Calculated properties

Crystal & Theory & Remark & Shortest Sn-Sn distance [Å] \\
\hline
(312) twin boundary in β-tin & r²SCAN & r2SCAN puts another bulk phase lower; may depend on the cell's size & 2.92 \\